First-principles data

Within rigid-ion Morse (force field), Mg6SnO8 (Fm-3m) is found to have a shear modulus (Hill average) of 76.97 GPa, a Young's modulus (Hill average) of 193.5 GPa, an elastic constant C11 of 213.1 GPa, an elastic constant C12 of 92.70 GPa, an elastic constant C44 of 90.74 GPa and a Poisson's ratio (Hill average) of 0.257. UPt<sub>4</sub>Cu (F-43m, No. 216) was studied in GGA-PBEsol, where its shear modulus (Hill average) equals 101.9 GPa, its Young's modulus (Hill average) equals 265.8 GPa, its elastic constant C11 equals 328.3 GPa, its elastic constant C12 equals 176.4 GPa, its elastic constant C44 equals 124.0 GPa and its Poisson's ratio (Hill average) equals 0.305. Within SevenNet-l3i5 (machine-learned potential), Rh<sub>5</sub>Ni (P-3m1, No. 164) is found to have a shear modulus (Hill average) of 92.85 GPa, a Young's modulus (Hill average) of 248.2 GPa, an elastic constant C11 of 401.6 GPa, an elastic constant C12 of 185.4 GPa, an elastic constant C13 of 168.8 GPa and an elastic constant C33 of 431.7 GPa. Zr<sub>3</sub>Bi<sub>2</sub>Sb (Cmcm, No. 63) was studied in MACE-MPA-0 (machine-learned potential), where its shear modulus (Hill average) equals 55.36 GPa, its Young's modulus (Hill average) equals 135.3 GPa, its Poisson's ratio (Hill average) equals 0.222, its longitudinal speed of sound in a polycrystal equals 4.131 km/s, its transverse speed of sound in a polycrystal equals 2.470 km/s and its elastic Debye temperature equals 279.0 K. Within SevenNet-0 (machine-learned potential), AgF<sub>2</sub>H (R-3m, No. 166) is found to have a shear modulus (Hill average) of 3.50 GPa, a Young's modulus (Hill average) of 10.18 GPa, an elastic constant C11 of 36.74 GPa, an elastic constant C12 of 31.80 GPa, an elastic constant C13 of 36.27 GPa and an elastic constant C33 of 59.90 GPa. Within SevenNet-l3i5 (machine-learned potential), MgGa2SnN4 (Pmm2) is found to have a shear modulus (Hill average) of 69.70 GPa, a Young's modulus (Hill average) of 179.5 GPa, a Poisson's ratio (Hill average) of 0.287, a longitudinal speed of sound in a polycrystal of 6.595 km/s, a transverse speed of sound in a polycrystal of 3.601 km/s and an elastic Debye temperature of 507.6 K. Within SevenNet-l3i5 (machine-learned potential), Cd<sub>2</sub>SnGeAs<sub>4</sub> (I-42m, No. 121) is found to have a shear modulus (Hill average) of 17.44 GPa, a Young's modulus (Hill average) of 46.83 GPa, an elastic constant C11 of 64.42 GPa, an elastic constant C12 of 40.36 GPa, an elastic constant C13 of 41.35 GPa and an elastic constant C33 of 71.61 GPa. Within PET-MAD-S 1.6 (machine-learned potential), Y2HfIr3 (P4/mmm) is found to have a shear modulus (Hill average) of 44.90 GPa, a Young's modulus (Hill average) of 122.3 GPa, an elastic constant C11 of 183.5 GPa, an elastic constant C12 of 129.4 GPa, an elastic constant C13 of 120.5 GPa and an elastic constant C33 of 220.7 GPa. Ba2Cu6In (P-3m1) was studied in PET-OMat-S (machine-learned potential), where its shear modulus (Hill average) equals 10.39 GPa, its Young's modulus (Hill average) equals 29.06 GPa, its elastic constant C11 equals 53.03 GPa, its elastic constant C12 equals 48.09 GPa, its elastic constant C13 equals 37.66 GPa and its elastic constant C33 equals 77.91 GPa. Within PET-OMAD-S (machine-learned potential), Pd<sub>3</sub>Cu<sub>2</sub> (R-3m, No. 166) is found to have a shear modulus (Hill average) of 56.62 GPa, a Young's modulus (Hill average) of 153.5 GPa, an elastic constant C11 of 274.6 GPa, an elastic constant C12 of 142.6 GPa, an elastic constant C13 of 118.5 GPa and an elastic constant C33 of 285.6 GPa. Ca<sub>3</sub>Ga<sub>4</sub>Al<sub>2</sub> (C2/m, No. 12) was studied in PET-MAD-S 1.6 (machine-learned potential), where its shear modulus (Hill average) equals 35.77 GPa, its Young's modulus (Hill average) equals 86.90 GPa, its Poisson's ratio (Hill average) equals 0.215, its longitudinal speed of sound in a polycrystal equals 5.110 km/s, its transverse speed of sound in a polycrystal equals 3.079 km/s and its elastic Debye temperature equals 360.9 K. Within PET-OMat-S (machine-learned potential), Fe<sub>5</sub>GaGe<sub>2</sub> (I4/mmm, No. 139) is found to have a shear modulus (Hill average) of 75.84 GPa, a Young's modulus (Hill average) of 196.8 GPa, an elastic constant C11 of 236.9 GPa, an elastic constant C12 of 130.0 GPa, an elastic constant C13 of 128.2 GPa and an elastic constant C33 of 212.9 GPa. Lu<sub>3</sub>C<sub>2</sub> (P-3m1, No. 164) (in the unit cell of Sc<sub>3</sub>C<sub>2</sub>) was studied in PET-MAD-S 1.6 (machine-learned potential) (remark: doubtful: it relaxed to a cell whose proportions differ from the given one's by over 8%), where its shear modulus (Hill average) equals 59.43 GPa, its Young's modulus (Hill average) equals 153.6 GPa, its elastic constant C11 equals 249.7 GPa, its elastic constant C12 equals 99.80 GPa, its elastic constant C13 equals 90.75 GPa and its elastic constant C33 equals 124.2 GPa. Au<sub>3</sub>PS<sub>4</sub> (P-43m, No. 215) was studied in PET-OMAD-S (machine-learned potential), where its shear modulus (Hill average) equals 12.23 GPa, its Young's modulus (Hill average) equals 34.93 GPa, its elastic constant C11 equals 92.13 GPa, its elastic constant C12 equals 75.70 GPa, its elastic constant C44 equals 15.97 GPa and its Poisson's ratio (Hill average) equals 0.428. B1 beryllia was studied in r²SCAN, where its shear modulus (Hill average) equals 155.8 GPa, its Young's modulus (Hill average) equals 390.0 GPa, its elastic constant C11 equals 325.4 GPa, its elastic constant C12 equals 229.8 GPa and its elastic constant C44 equals 324.3 GPa. Experiment gives BeO (P63mc) a Young's modulus of 345 GPa (ceramic, 99.5% pure). Experiment gives BeO (bromellite, P63mc) a shear modulus of 162 GPa (isotropic average). HfPt3Si4 (Pm) was studied in PET-OMat-S (machine-learned potential), where its shear modulus (Hill average) equals 39.31 GPa, its Young's modulus (Hill average) equals 108.5 GPa, its Poisson's ratio (Hill average) equals 0.380, its longitudinal speed of sound in a polycrystal equals 4.291 km/s, its transverse speed of sound in a polycrystal equals 1.887 km/s and its elastic Debye temperature equals 249.3 K.